Formula, Symmetry, System, Functional, Strain perpendicular to the (001) plane [%]
Sc2Te, I4/mmm, +3% biaxial strain in the (001) plane, r²SCAN, -2.378
ordered Cs0.5Na0.5MgSb0.25As0.75, "I4mm, no. 107", -3.6% biaxial strain in the (001) plane, r²SCAN, 2.679
Ta3Nb4 intermetallic, "I4/mmm, no. 139", -1.6% biaxial strain in the (001) plane, r²SCAN, 1.978
gallium aluminum nitride GaAl2N3, "I4/mmm, no. 139", -1.6% biaxial strain in the (001) plane, r²SCAN, 1.448
AlPS4, "I-4, no. 82", -1% biaxial strain in the (001) plane, r²SCAN, 1.087
Hg2STe, P-4m2, +3% biaxial strain in the (001) plane, r²SCAN, -4.580
Al2AsSb, I-42d, -1.2% biaxial strain in the (001) plane, r²SCAN, 1.137
yttrium scandium indium nitride YScIn2N4, "P4/mmm, no. 123", +3.6% biaxial strain in the (001) plane, r²SCAN, -2.498